V2O5 in P21/c | r²SCAN+rVV10 | mean electron mass 1.60 electron masses
Mg2RhO2(BO3) in #55 | DFT (r2SCAN) | mean electron mass 1.20 electron masses
K3Co2H9 in #194 | DFT (r2SCAN) | mean electron mass 1.70 electron masses
YScSe3 in #63 | DFT (r2SCAN) | mean electron mass 0.61 electron masses
NH4ZnBP2O8 in #2 | DFT (r2SCAN) | mean electron mass 0.58 electron masses
Li2O (lithium oxide) in #136 | DFT (r2SCAN) | mean electron mass 0.60 electron masses
CaInGaO4 in Cmcm | DFT (r2SCAN) | mean electron mass 0.31 electron masses
ordered Rb0.375K0.625Br in #166 | r²SCAN+rVV10 | mean electron mass 0.39 electron masses
Ba3WP4 in #61 | r²SCAN+rVV10 | mean electron mass 1.80 electron masses
Sr7HfN6 in Pbcn | DFT (r2SCAN) | mean electron mass 0.41 electron masses
Rb3Pr2AcTe6 in #12 | r²SCAN+rVV10 | mean electron mass 0.51 electron masses
TlTm2CuS4 in #63 | DFT (r2SCAN) | mean electron mass 0.63 electron masses
Na3Ce2NpSe6 in #12 | r²SCAN+rVV10 | mean electron mass 1.00 electron masses
SrIrIO6 in P312 | DFT (r2SCAN) | mean electron mass 1.30 electron masses
C20H28Ag2N4O10S2 in #2 | r²SCAN+rVV10 | mean electron mass 2.80 electron masses
RaH2 in #194 | DFT (r2SCAN) | mean electron mass 0.36 electron masses
Cs2K2TiO4 in #121 | r²SCAN+rVV10 | mean electron mass 0.58 electron masses
chalcopyrite magnesium silicon arsenide in #122 | DFT (r2SCAN) | mean electron mass 0.36 electron masses
CeCmZr2O7 in #74 | r²SCAN+U | mean electron mass 0.79 electron masses
C26H36N2O4 in #2 | r²SCAN+rVV10 | mean electron mass 21.00 electron masses
AgVF6 in #12 | DFT (r2SCAN) | mean electron mass 9.30 electron masses
CdUMoO6 in P42nm | r²SCAN+U | mean electron mass 2.60 electron masses
Tl4NpSe4 in C2/m | r²SCAN+rVV10 | mean electron mass 5.40 electron masses
RbPa2SbS8 in Cm | r²SCAN+rVV10 | mean electron mass 15.00 electron masses